Calculated properties

| crystal | symmetry | case | functional | remark | ΔEf [eV] |
|---|---|---|---|---|---|
| Ca2AuGa | P4/mmm, #123 | neutral calcium-site vacancy, relative to the pure elements, supercell of 32 atoms | r2SCAN | - | 1.20 |
| Sc2ZrCo3 | P-3m1, #164 | neutral cobalt on the zirconium site, relative to the pure elements, supercell of 36 atoms | PET-OMat-S (machine-learned potential) | - | 1.76 |
| MgCd3Hg4Te8 | Pmm2, #25 | neutral fluorine at an interstitial site, relative to the pure elements, supercell of 32 atoms | LDA | doubtful: it includes the strain energy of another functional's geometry | -2.24 |
| YMn2Al2C | P4/mmm, #123 | neutral manganese-site vacancy, relative to the pure elements, supercell of 24 atoms | AM05 | doubtful: it includes the strain energy of another functional's geometry | 2.35 |
| LiAgGa2Se4 | I-4 | neutral Ga vacancy (site 2 of 2), 32-atom cell, from the pure elements | PBEsol | - | 3.96 |
| Zr3TiSb2As2 | P3m1, #156 | neutral antimony on the titanium site, relative to the pure elements, supercell of 32 atoms | r2SCAN | - | 3.80 |
| WMo3Se2Te6 | Cm, #8 | neutral selenium on the tellurium site (site 4 of 6), relative to the pure elements, supercell of 24 atoms | LDA | doubtful: it includes the strain energy of another functional's geometry | -0.56 |
| RbKSe5 | Cm, #8 | neutral hydrogen at an interstitial site, relative to the pure elements, supercell of 28 atoms | HSE06 | doubtful: it includes the strain energy of another functional's geometry | 0.76 |
| TaFePt14 | P4/mmm, #123 | neutral carbon at an interstitial site, relative to the pure elements, supercell of 32 atoms | vdW-DF2 | doubtful: it includes the strain energy of another functional's geometry | 3.63 |
| InGa2AlP4 | P3m1 | neutral Ga vacancy (site 1 of 2), 32-atom cell, from the pure elements | LDA | doubtful: it includes the strain energy of another functional's geometry | 4.34 |
| CaPdO3 | Cmcm, #63 | neutral oxygen-site vacancy (4-fold site), relative to the pure elements, supercell of 30 atoms | PBEsol | - | 2.19 |
| Co3In2O8 | C2/m | neutral In vacancy, 26-atom cell, from the pure elements | r2SCAN | - | 6.05 |
| Hf4ZnN2 | P21/m, #11 | neutral hafnium on the zinc site, relative to the pure elements, supercell of 28 atoms | MACE-MPA-0 (machine-learned potential) | - | 2.42 |
| Si7Ge3Sn4 | P1, #1 | neutral tin on the germanium site (next to 4 Sn), relative to the pure elements, supercell of 28 atoms | MACE-MPA-0 (machine-learned potential) | - | 0.24 |
| HfZr2TiN4 | C2/m | neutral N vacancy (next to 1 Hf, 2 Ti and 3 Zr), 32-atom cell, from the pure elements | optPBE-vdW | doubtful: it includes the strain energy of another functional's geometry | 3.26 |
| CoNi2AgAl4 | P4/mmm | neutral Co vacancy, 32-atom cell, from the pure elements | PBEsol | - | 0.67 |
| Fe7Pt | Im-3m | neutral N interstitial, 32-atom cell, Pt-rich | PBEsol | - | -0.23 |
| YTaN2O | Pmc21, #26 | neutral nitrogen-site vacancy (site 1 of 2), relative to the pure elements, supercell of 40 atoms | LDA | doubtful: it includes the strain energy of another functional's geometry | 4.21 |
| Ga3Al4BN8 | Cm, #8 | neutral aluminum-site vacancy (site 2 of 3), relative to the pure elements, supercell of 32 atoms | PBEsol | - | 8.91 |
| CuInSn2 | P4/mmm, #123 | neutral tin on the copper site, relative to the pure elements, supercell of 32 atoms | LDA | doubtful: it includes the strain energy of another functional's geometry | 0.49 |
| Y2Se3 | C2/m, #12 | neutral yttrium-site vacancy (site 3 of 3), yttrium-rich, 30 atoms/cell | PET-OMat-S (machine-learned potential) | - | 7.12 |
| MoFeIr6 | P4/mmm, #123 | neutral iron on the iridium site (next to 2 Fe, 8 Ir and 2 Mo), relative to the pure elements, supercell of 32 atoms | PBEsol | not the ground state | 0.30 |
| LaMnF5 | C2/c, #15 | neutral fluorine-site vacancy (next to 1 La and 1 Mn), relative to the pure elements, supercell of 28 atoms | PBEsol | not the ground state | 5.96 |
| Ti5Mo3N4 | Pmm2, #25 | neutral titanium-site vacancy (site 2 of 5), relative to the pure elements, supercell of 24 atoms | PBEsol | - | 3.55 |
| Nb2RuIr9 | P4/mmm, #123 | neutral niobium-site vacancy, relative to the pure elements, supercell of 48 atoms | r2SCAN | doubtful | 3.86 |
| TiTa3V8 | P3m1, #156 | neutral tantalum-site vacancy (next to 4 Ta and 12 V), relative to the pure elements, supercell of 36 atoms | r2SCAN | - | 6.00 |
| Ti5Ge3O | P63/mcm, #193 | neutral oxygen-site vacancy, relative to the pure elements, supercell of 36 atoms | PBEsol | - | 4.82 |
| GaAl3P3As | Amm2 | neutral Ga-on-As antisite, 32-atom cell, from the pure elements | LDA | doubtful: it includes the strain energy of another functional's geometry | 2.70 |
| FeAlSi | I4mm, #107 | neutral iron on the silicon site, relative to the pure elements, supercell of 27 atoms | PET-OMat-S (machine-learned potential) | - | 0.04 |
| CdHg3Se2Te2 | R3m, #160 | neutral mercury-site vacancy (next to 4 Se), relative to the pure elements, supercell of 32 atoms | PBEsol | - | 1.64 |
| ScInN2 | Pmmm, #47 | neutral nitrogen-site vacancy (next to 6 In), relative to the pure elements, supercell of 24 atoms | r2SCAN | - | 2.31 |
| Ba2La2Co4O11 | Pmmm, #47 | neutral barium-site vacancy, relative to the pure elements, supercell of 38 atoms | PBEsol | - | 5.97 |